compound & space group & functional & density of states within about 0.2 eV of the Fermi energy [states/eV per atom] \\
\hline
Ga$_2$InNSb$_2$ & Imm2 & optB86b-vdW & 0.094 \\
Pt$_4$SiGe$_3$ & Cm & SCAN & 0.341 \\